Simulation summary

Q: What does LDA give for monoclinic Y4HfZrN6 (C2/m) (-2.4% (001) biaxial strain)?
A: The electronic density of states near the Fermi level (within about 0.4 eV) is 0.189 states/eV per atom.

Q: What does PBEsol give for rhombohedral Ga6AlP3Sb4 (R3m) (same cell size and shape as Ga6AlP3As4)?
A: The electronic density of states near the Fermi level (within about 0.4 eV) is 0.075 states/eV per atom.

Q: What does r2SCAN give for orthorhombic Ti2WMoS2Se6 (Pmm2) (+2% (010) biaxial strain)?
A: The electronic density of states near the Fermi level (within about 0.4 eV) is 0.502 states/eV per atom.

Task: estimate the r2SCAN+SOC result for Mo3GaC2 (P63/mmc) (on the lattice of V3GaC2).
Answer: electronic density of states near the Fermi level (within about 0.4 eV) 0.611 states/eV per atom

Task: estimate the r2SCAN+SOC result for Sc4PAsBiSb (P2/m).
Answer: electronic density of states near the Fermi level (within about 0.4 eV) 0.241 states/eV per atom and excess enthalpy over a mechanical mixture of P2/m Sc4PAsSb2 and P2/m Sc4PAsBi2 -2.329 meV/atom

Q: What does rVV10 give for VZr2Se5S (Cm)?
A: The electronic density of states near the Fermi level (within about 0.4 eV) is 0.474 states/eV per atom, the spin polarization near EF is 72.22 %, the VRH shear modulus G is 20.66 GPa, the E_VRH is 52.20 GPa, the highest Γ-point phonon frequency of the simulation cell is 296.1 cm-1 and the maximum site-projected spin moment is 1.242 μB.

Q: What does optB88-vdW give for cubic PtSi2 (Fm-3m)?
A: The electronic density of states near the Fermi level (within about 0.4 eV) is 0.310 states/eV per atom.

Q: What does LDA give for trigonal TiTaNbC3 (P-3m1)?
A: The electronic density of states near the Fermi level (within about 0.4 eV) is 0.312 states/eV per atom.

Task: estimate the PBEsol result for rhombohedral Al2B5N6P (R3m).
Answer: electronic density of states near the Fermi level (within about 0.4 eV) 0.046 states/eV per atom, VRH shear modulus G 150.2 GPa, E_VRH 375.8 GPa, elastic modulus C11 430.6 GPa, elastic modulus C12 131.4 GPa and elastic modulus C13 132.6 GPa

Task: estimate the AM05 result for monoclinic Pb3Sn2HgTe6 (C2/m).
Answer: electronic density of states near the Fermi level (within about 0.4 eV) 0.296 states/eV per atom

Q: What does WC give for La2Rh (Pnnm)?
A: The electronic density of states near the Fermi level (within about 0.4 eV) is 1.014 states/eV per atom.

Q: What does HSE06 give for cubic BaSrNb2O6 (Fm-3m)?
A: The electronic density of states near the Fermi level (within about 0.4 eV) is 0.209 states/eV per atom, the VRH shear modulus G is 96.16 GPa, the E_VRH is 247.4 GPa, the highest Γ-point phonon frequency of the simulation cell is 725.6 cm-1, the Hill-averaged Poisson ratio is 0.286 and the speed of sound (longitudinal, polycrystalline) is 7.125 km/s.

Task: estimate the rev-vdW-DF2 result for triclinic InAu2Sb (P1).
Answer: electronic density of states near the Fermi level (within about 0.4 eV) 0.397 states/eV per atom

Q: What does r2SCAN+D3(BJ)-ATM give for monoclinic InCu2Ga3O6 (C2/m)?
A: The electronic density of states near the Fermi level (within about 0.4 eV) is 0.087 states/eV per atom.

Task: estimate the r2SCAN result for cubic Sn3Ge5 (P-43m).
Answer: electronic density of states near the Fermi level (within about 0.4 eV) 0.057 states/eV per atom, highest Γ-point phonon frequency of the simulation cell 249.1 cm-1 and mixing energy relative to Ge and Sn in the Fd-3m structure 45.68 meV/atom

Q: What does r2SCAN give for tetragonal Ba6InGaO10 (I-42m)?
A: The electronic density of states near the Fermi level (within about 0.4 eV) is 1.078 states/eV per atom and the highest Γ-point phonon frequency of the simulation cell is 627.1 cm-1.

Q: What does MGGAC give for Mg2NbO3 (C2/m)?
A: The electronic density of states near the Fermi level (within about 0.4 eV) is 0.332 states/eV per atom.

Task: estimate the LDA result for monoclinic TaRuCoPt (P2/m).
Answer: electronic density of states near the Fermi level (within about 0.4 eV) 0.816 states/eV per atom

Task: estimate the HISS result for monoclinic Ni10SnSb (C2/m).
Answer: electronic density of states near the Fermi level (within about 0.4 eV) 0.598 states/eV per atom and excess enthalpy over a mechanical mixture of Cmmm Ni5Sb and Cmmm Ni5Sn 150.6 meV/atom

Task: estimate the r2SCAN result for orthorhombic BaSrRu4Ge2AsP (Amm2).
Answer: electronic density of states near the Fermi level (within about 0.4 eV) 0.455 states/eV per atom, highest Γ-point phonon frequency of the simulation cell 388.8 cm-1 and excess enthalpy over a mechanical mixture of Amm2 Sr2Ru4Ge2AsP and Amm2 Ba2Ru4Ge2AsP 13.33 meV/atom

Task: estimate the PBEsol result for La6Ge2Se3S (C2).
Answer: electronic density of states near the Fermi level (within about 0.4 eV) 0.386 states/eV per atom, VRH shear modulus G 39.40 GPa, E_VRH 99.72 GPa, highest Γ-point phonon frequency of the simulation cell 220.1 cm-1, excess enthalpy over a mechanical mixture of Immm La3GeSe2 and Immm La3GeS2 2.769 meV/atom and Hill-averaged Poisson ratio 0.266

Task: estimate the r2SCAN+SOC result for tetragonal FeBe3 (P4/mmm) (-0.8% axial strain in the [110] direction) (remark: not the ground state).
Answer: electronic density of states near the Fermi level (within about 0.4 eV) 0.411 states/eV per atom, maximum site-projected spin moment 1.575 μB and largest orbital moment magnitude on any atom 0.025 μB

Task: estimate the PBEsol result for monoclinic HfZrZnN (C2/m).
Answer: electronic density of states near the Fermi level (within about 0.4 eV) 0.433 states/eV per atom, VRH shear modulus G 74.67 GPa, E_VRH 191.1 GPa, highest Γ-point phonon frequency of the simulation cell 574.9 cm-1, excess enthalpy over a mechanical mixture of R-3m Hf2ZnN and R-3m Zr2ZnN -8.975 meV/atom and Hill-averaged Poisson ratio 0.279

Task: estimate the r2SCAN result for D022 NbNi3.
Answer: electronic density of states near the Fermi level (within about 0.4 eV) 0.489 states/eV per atom